Ru3NiPt2Al6 (#65) was studied in PBEsol, where its density of electronic states g(E) within roughly 0.4 eV on either side of the Fermi level equals 0.296 states/eV per atom.
Within r2SCAN+D4, a neutral S vacancy in InGaSSe (#187) (32-atom supercell, elemental reference states) (remark: doubtful: it includes the strain energy of another functional's geometry) is found to have a ΔE_f of 2.57 eV.